{"formula": "a-SiO₂ with an OH site density of 4.1 sites/nm²", "case": "MoO2Cl2 adsorbed on a full inhibitor layer of ethanol (bound by EtOH + OH* → C2H5O* + H2O; 3.4 per nm²), cell footprint 1.45 nm²", "xc": "r2SCAN+rVV10", "remark": "not checked against measurements; one patch of a glass that a learned potential made; the slab has a lower form", "molecular E_ads, negative for exothermic adsorption [eV]": -0.57}